First-principles data

RPBE on r2SCAN geometries run on Bi on Hf's site in amorphous Hf41Si11N48, mean over sites (remark: not checked against measurements; a learned potential made the glass; only 2 sites gave a value; sites were chosen for an easy hop of the host's atom) finished: attractive interaction energy with a neighbouring Hf vacancy (negative if repulsive) = -0.26 eV, vacancy-hop activation energy relative to Hf self-diffusion (migration barrier difference minus binding energy) = -0.36 eV